{"compound": "CuAu-ordered In0.5Ga0.5Sb", "system": "-2% biaxial strain in the (001) plane", "method": "GGA-PBEsol", "mean atomic volume [Å^3/atom]": 30.9}
{"compound": "gallium ferrite", "space_group": "R32, no. 155", "method": "HSE", "remark": "not the ground state", "largest local spin magnetic moment μ_spin [μB]": 4.011, "experiment": "FeGaO3 (Pc2_1n, Pna21): ordered moment = 4.5 μB (for Fe, Fe2 site)"}
{"compound": "ordered In0.5Al0.5N", "space_group": "P3m1, no. 156", "system": "+1% biaxial strain in the (0001) plane", "method": "GGA-PBEsol", "cell length a [Å]": 3.340, "lattice constant c [Å]": 5.417, "density [g/cm^3]": 5.387, "mean NN distance [Å]": 1.960, "shortest bond length from Al to its first coordination sphere [Å]": 1.869, "longest center-to-vertex distance in the Al coordination polyhedron [Å]": 2.000}
{"compound": "BaSnO2S", "space_group": "P4/mmm", "system": "at 3 GPa", "method": "GGA-PBEsol", "remark": "doubtful", "mean density of states in a window of roughly ±0.2 eV centred on E_F [states/eV per atom]": 0.079}
{"compound": "PbCd5Te6", "space_group": "C2/m, no. 12", "method": "PET-MAD-S 1.6 (machine-learned potential)", "formation enthalpy [eV/atom]": -0.43}
{"compound": "HfSrP2", "space_group": "R-3m, no. 166", "system": "at 1.5 GPa", "method": "SevenNet-l3i5 (machine-learned potential)", "lowest optical-branch frequency at the BZ center (negative for an imaginary mode) [1/cm]": 82.81}
{"compound": "Fe5Co4Mn", "space_group": "P4/mmm", "method": "DFT-LDA", "net magnetization [Bohr magnetons per atom]": 1.97}
{"compound": "ordered Sn0.5Si0.5O2", "space_group": "P-421m, no. 113", "method": "GGA-PBE", "formation enthalpy [eV/atom]": -1.99}